Simulation summary

| Formula | Space group | Case | Functional | Result |
|---|---|---|---|---|
| Sr-Mg-In compound Sr₆Mg₅In | #65 | - | DFT-r2SCAN | interband ε2 (0.5 eV) 64; interband ε2 (0.75 eV) 25; interband ε2 (1 eV) 14; interband ε2 (1.25 eV) 13; interband ε2 (1.5 eV) 12; interband ε2 (2 eV) 13 |
| barium hafnium fluoride (Ba₃HfF₁₀) | #63 | - | DFT-r2SCAN | electron mass (along c) 4.0 m_e; electron mass (along a) 7.4 m_e; electron mass (along b) 18 m_e |
| LaNiRhSbP | P4/nmm | 121Sb Mössbauer spectrum | DFT-r2SCAN | isomer shift against InSb (Sb) 1.99 mm/s; quadrupole coupling (Sb) -2.38 mm/s; field gradient Vzz (Sb) 5.42 ×10²¹ V/m²; field gradient's asymmetry (Sb) 0.00 |
| LaZnGe | P-6m2 | - | DFT-r2SCAN | resistivity times mean free path along worst axis 21.1 ×10⁻¹⁶ Ω m² |
| RhTi6S12 | C2/m | - | DFT-r2SCAN | reflectance (450 nm) 35 %; reflectance (550 nm) 35 %; reflectance (633 nm) 39 %; reflectance (650 nm) 41 % |
| yttrium palladium germanide (YPd₄Ge₁₂) | #204 | - | DFT-r2SCAN | electrons per atom (filled shells, Y 4d) 2.0; band centre from the Fermi level (filled shells, Y 4d) -2.58 eV; electrons per atom (filled shells, Pd 4d) 9.2; band centre from the Fermi level (filled shells, Pd 4d) -3.96 eV; electrons per atom (filled shells, Ge 4s) 1.5; band centre from the Fermi level (filled shells, Ge 4s) -8.22 eV |
| Cs₂WOF₅ | #107 | - | r2SCAN+U | Curie Weiss temperature -0.28 K |
| MgAg3Au2 | R32 | - | DFT-r2SCAN | states at Fermi level with spin-orbit coupling 0.28 per eV per atom |
| Sc-Ir-Pd compound Sc₃Ir₂Pd | #123 | - | DFT-r2SCAN | formation energy -1.06 eV per atom |
| copper molybdenum oxide (CuMoO₄) | #2 | - | DFT-r2SCAN | elastic constant (C11) 89.7 GPa; elastic constant (C12) 63.5 GPa; elastic constant (C13) 23.3 GPa; elastic constant (C22) 220 GPa; elastic constant (C23) 78.3 GPa; elastic constant (C33) 169 GPa |
| sodium lithium titanium sulfide (Na₅Li₃Ti₂S₈) | #15 | - | DFT-HSE06 | theoretical band gap 3.38 eV |
| francium lutetium selenide (FrLuSe₂) | #166 | - | r2SCAN+rVV10 | mean Bader charge (Fr) 0.78 e; mean Bader charge (Lu) 1.94 e; mean Bader charge (Se) -1.36 e |
| sodium oxide (NaO₂) | #61 | - | DFT-HSE06 | sizes of the largest moments within atomic spheres (O) 0.32 μB |
| PtGeSe | #29 | - | DFT-r2SCAN | mean electron effective mass 0.19 electron masses |
| Zr-Pd-Au compound ZrPd₂Au₆ | #12 | - | DFT-r2SCAN | states at the Fermi level 0.33 per eV per atom |
| strontium gold silicide (Sr₃Au₃Si) | #12 | - | DFT-r2SCAN | mean Bader basin volume (Sr) 20.6 Å³; mean Bader basin volume (Au) 35.6 Å³; mean Bader basin volume (Si) 24.7 Å³ |